Simulation summary

According to DFT (r2SCAN), a neutral S interstitial in trigonal Cu3FrS2 in P-3m1 (36-site supercell, all Δμ = 0 relative to the elemental phases) has a ΔEf of 0.7 eV.
At the hybrid DFT (HSE06) level, a neutral O monovacancy (site 1 of 3) in monoclinic CuSr2P2O8 in C2/m (26-site supercell, all Δμ = 0 relative to the elemental phases) (remark: not the ground state) shows a ΔEf of 4.8 eV.
According to r²SCAN+SOC, a neutral Ta-on-Si antisite (site 3 of 4) in TaSi2C3 in Cm (36-atom cell, from the pure elements) (remark: doubtful: it includes the strain energy of another functional's geometry) has a ΔEf of 0.5 eV.
At the r²SCAN+rVV10 level, a neutral Si monovacancy (6-fold site) in hexagonal ZrCo6Si4 in P-6m2 (33-site supercell, all Δμ = 0 relative to the elemental phases) (remark: doubtful) shows a ΔEf of 3.2 eV.
At the MACE-MPA-0 (machine-learned potential) level, a neutral Zn monovacancy (next to 4 Rh and 8 Zn) in monoclinic Zn5Cu2Rh in C2/m (32-site supercell, all Δμ = 0 relative to the elemental phases) shows a ΔEf of 0.9 eV.
At the PET-MAD-S 1.6 (machine-learned potential) level, a neutral Pd interstitial in trigonal Pd2PtHfTe8 in P3m1 (36-site supercell, all Δμ = 0 relative to the elemental phases) shows a ΔEf of -0.2 eV.
At the rMS-RPBEl level, a neutral Se monovacancy (next to 3 Cd and 3 Mg) in monoclinic Sn2Cd2MgSe5 in Cm (30-site supercell, all Δμ = 0 relative to the elemental phases) (remark: doubtful: it includes the strain energy of another functional's geometry) shows a ΔEf of 2.2 eV.
According to SOGGA, a neutral Ge interstitial in orthorhombic Al2La2Ge in Cmcm (30-site supercell, all Δμ = 0 relative to the elemental phases) (remark: doubtful: it includes the strain energy of another functional's geometry) has a ΔEf of 1.0 eV.
According to AM05, a neutral As interstitial in triclinic In7PAs4Sb2 in P1 (28-site supercell, all Δμ = 0 relative to the elemental phases) (remark: doubtful: it includes the strain energy of another functional's geometry) has a ΔEf of 2.7 eV.
According to DFT (PBEsol), a neutral Mo monovacancy in tetragonal MoV2Si in P42/mmc (32-site supercell, all Δμ = 0 relative to the elemental phases) has a ΔEf of 2.8 eV.
At the hybrid DFT (HSE06) level, a neutral Sb monovacancy (site 2 of 2) in tetragonal In7P2As2Sb3 in I-4m2 (28-site supercell, all Δμ = 0 relative to the elemental phases) (remark: doubtful: it includes the strain energy of another functional's geometry) shows a ΔEf of 2.6 eV.
According to hybrid DFT (HSE06), neutral antisite Ga on the Cu sublattice in tetragonal Ga2CuPtCa in I-4m2 (25-site supercell, all Δμ = 0 relative to the elemental phases) (remark: doubtful: it includes the strain energy of another functional's geometry) has a ΔEf of -0.2 eV.
According to hybrid DFT (HSE06), a neutral Y interstitial in tetragonal Au2Y5Sb in I4/mcm (32-site supercell, all Δμ = 0 relative to the elemental phases) (remark: doubtful: it includes the strain energy of another functional's geometry) has a ΔEf of 3.3 eV.
According to r²SCAN+D3(BJ)-ATM, a neutral O monovacancy (site 1 of 3) in monoclinic IrSr3O6 in P21/c (40-site supercell, all Δμ = 0 relative to the elemental phases) (remark: not the ground state; doubtful: it includes the strain energy of another functional's geometry) has a ΔEf of 3.4 eV.
According to PET-OMAD-S (machine-learned potential), a neutral Ti monovacancy (site 1 of 2) in hexagonal Rh3Ir3Ti2 in P-6m2 (24-site supercell, all Δμ = 0 relative to the elemental phases) has a ΔEf of 4.9 eV.
According to hybrid DFT (HSE06), a neutral Zn monovacancy (site 1 of 8) in trigonal Zn4S2SeTe in P3m1 (48-site supercell, all Δμ = 0 relative to the elemental phases) (remark: doubtful: it includes the strain energy of another functional's geometry) has a ΔEf of 2.8 eV.
According to DFT (PBEsol), a neutral Au vacancy (next to 8 Au, 2 Mg and 2 Zr) in MgZrAu6 in C2/m (32-atom cell, from the pure elements) has a ΔEf of 1.3 eV.
At the PET-OMat-S+D3(BJ) (machine-learned potential) level, a neutral As-on-P antisite (site 2 of 3) in Ga6P5As in P2 (24-atom cell, from the pure elements) shows a ΔEf of 0.3 eV.
According to hybrid DFT (HSE06), a neutral Sc monovacancy (6-fold site) in tetragonal Sc5CSe4 in I4/m (30-site supercell, all Δμ = 0 relative to the elemental phases) (remark: doubtful: it includes the strain energy of another functional's geometry) has a ΔEf of 1.7 eV.
At the DFT (PBEsol) level, a neutral In monovacancy (site 2 of 2) in tetragonal In3Pt12Mn in P4/mmm (32-site supercell, all Δμ = 0 relative to the elemental phases) (remark: doubtful) shows a ΔEf of 2.9 eV.
At the mBEEF level, a neutral Ga interstitial in trigonal Ga4In4S3Se5 in P3m1 (48-site supercell, all Δμ = 0 relative to the elemental phases) (remark: doubtful: it includes the strain energy of another functional's geometry) shows a ΔEf of 2.1 eV.
According to hybrid DFT (HSE06), a neutral Cu interstitial in hexagonal In3Cu2Au3Pd in P-62m (27-site supercell, all Δμ = 0 relative to the elemental phases) (remark: doubtful: it includes the strain energy of another functional's geometry) has a ΔEf of 0.7 eV.
According to DFT (PBEsol), a neutral Rb interstitial in trigonal LiRbTeCl6 in P312 (27-site supercell, all Δμ = 0 relative to the elemental phases) has a ΔEf of -1.2 eV.
According to hybrid DFT (HSE06), a neutral Pd monovacancy in orthorhombic PdPtRuTa in Pmmm (32-site supercell, all Δμ = 0 relative to the elemental phases) (remark: doubtful: it includes the strain energy of another functional's geometry) has a ΔEf of 2.7 eV.